First-principles data

With r²SCAN+rVV10, we obtain for a C atom (in C7H9Ru; bonded to 3 C and Ru) of the adsorbed product of the step O-H* + Ru(EtCp)(dmpd) → O-Ru(EtCp)* + Hdmpd (dmpd = 2,4-dimethylpentadienyl) on hydroxylated α-cristobalite SiO$_2$(101) (single silanols, 4.9 OH/nm²) (surface concentration Γ = 0.61 nm⁻²) (remark: the product may have lower forms) a shortest C-C bond distance of 1.43 Å, a largest bond length d(C–C) of 1.49 Å, a carbon–ruthenium bond length of 2.08 Å and a height h above the top non-H atom of the adsorbate-free slab of 2.6 Å.